With RPBE//rev-vdW-DF2, we obtain for the reaction Ru(Me-amd)2(CO)2* + O* → Ru(Me-amd)2(CO)* + CO2* on Ru(10-15) (Me-amd: N,N'-dimethylacetamidinate) (remark: this method puts whole depositions too far uphill) a reaction energy (each species adsorbed separately) of -0.19 eV. Calculations on CH$_{2}$C(O)CHC(CH$_{2}$)O* + O* → CH$_{2}$C(O)CHC(CH)O* + OH* on Mo(111) with RPBE//rev-vdW-DF2 (remark: not checked against measurements) yield a reaction energy (each species adsorbed separately) of 0.44 eV.